First-principles data

At the LDA level, Ba2In5Al3 (P-4m2) (remark: doubtful) shows a near-Fermi-level density of states (DOS, window half-width ≈ 0.2 eV) of 0.310 states/eV per atom.

At the r²SCAN level, MoSi₃C₄ (#38) (pressure: 6 GPa) shows a near-Fermi-level density of states (DOS, window half-width ≈ 0.2 eV) of 0.235 states/eV per atom.

At the HSE06 level, TiCuNiGa (#216) shows a near-Fermi-level density of states (DOS, window half-width ≈ 0.2 eV) of 0.273 states/eV per atom and a mean carrier speed at the Fermi energy of 4.852 10⁵ m/s.

According to GGA-PBEsol, BaRuPF (#129) (uniaxially strained by +1% along [100]) has a near-Fermi-level density of states (DOS, window half-width ≈ 0.2 eV) of 0.303 states/eV per atom, a strain energy per atom of 0.745 meV per atom and a stress along the uniaxial loading direction (positive for tension) of 1.180 GPa.

According to WC, Hf₅AlC₂ (#187) has a near-Fermi-level density of states (DOS, window half-width ≈ 0.2 eV) of 0.385 states/eV per atom.

At the PBEsol+SOC level, CoPd₅ (#155) shows a near-Fermi-level density of states (DOS, window half-width ≈ 0.2 eV) of 1.385 states/eV per atom, a largest local spin magnetic moment μ_spin of 2.157 μ_B and a maximum absolute m_orb over all atomic sites of 0.123 μ_B.

At the HSE06 level, ZrCd₃ (#221) shows a near-Fermi-level density of states (DOS, window half-width ≈ 0.2 eV) of 0.619 states/eV per atom and a mean carrier speed at the Fermi energy of 5.392 10⁵ m/s.

At the r²SCAN level, Fe₂Pt₃Mn₂ (#12) (remark: not the ground state) shows a near-Fermi-level density of states (DOS, window half-width ≈ 0.2 eV) of 0.509 states/eV per atom, a spin polarization P close to the Fermi level of -39.12 % and a largest local spin magnetic moment μ_spin of 4.025 μ_B.

According to r2SCAN-L, LaNiRuGe2 (P4/nmm) has a near-Fermi-level density of states (DOS, window half-width ≈ 0.2 eV) of 0.551 states/eV per atom.

According to r²SCAN, W₂Co₂Ni₃ (#65) has a near-Fermi-level density of states (DOS, window half-width ≈ 0.2 eV) of 0.663 states/eV per atom, a spin polarization P close to the Fermi level of -21.66 % and a largest local spin magnetic moment μ_spin of 1.998 μ_B.

According to WC, ZrCoNi2Al4 (P4/mmm) (on the lattice of TiCoNi2Al4) has a near-Fermi-level density of states (DOS, window half-width ≈ 0.2 eV) of 0.481 states/eV per atom.

According to LDA, NbSn₂S₆ (#12) (lattice parameters set to VSn₂S₆ values) has a near-Fermi-level density of states (DOS, window half-width ≈ 0.2 eV) of 0.236 states/eV per atom.